DFT results

Task: estimate the DFT (r2SCAN) result for Sr2ZrNbO6 [P4/mmm].
Answer: minimum Nb–O interatomic distance 2.01 Å, minimum Zr–O interatomic distance 2.05 Å and minimum Sr–O interatomic distance 2.88 Å

Q: What does DFT (r2SCAN) give for orthorhombic Y2Pd [Pnma, #62]?
A: The minimum Y–Pd interatomic distance is 2.79 Å.

Q: What does DFT (r2SCAN) give for monoclinic LaPd2In2 [P21/m, #11]?
A: The minimum Pd–In interatomic distance is 2.62 Å and the minimum La–Pd interatomic distance is 2.94 Å.

Q: What does r2SCAN+rVV10 give for trigonal TlMgAlCl6 [P312, #149]?
A: The minimum Al–Cl interatomic distance is 2.33 Å, the minimum Mg–Cl interatomic distance is 2.49 Å and the minimum Tl–Cl interatomic distance is 3.16 Å.

Task: estimate the r2SCAN+U result for monoclinic RaSr2Mn2Si4O14 [C2, #5].
Answer: minimum Si–O interatomic distance 1.59 Å, minimum Mn–O interatomic distance 1.86 Å, minimum Sr–O interatomic distance 2.46 Å and minimum Ra–O interatomic distance 2.73 Å

Task: estimate the DFT (r2SCAN) result for tetragonal MgWPd6 [P4/mmm, #123].
Answer: shortest Pd–Pd bond length 2.71 Å, minimum W–Pd interatomic distance 2.71 Å and minimum Mg–Pd interatomic distance 2.76 Å

Q: What does DFT (r2SCAN) give for Sr4Nb5O15 [C2/m]?
A: The minimum Nb–O interatomic distance is 1.97 Å and the minimum Sr–O interatomic distance is 2.77 Å.

Q: What does DFT (r2SCAN) give for monoclinic Zr4NiSi4 [C2/m, #12]?
A: The minimum Ni–Si interatomic distance is 2.31 Å, the shortest Si–Si bond length is 2.43 Å and the minimum Zr–Si interatomic distance is 2.73 Å.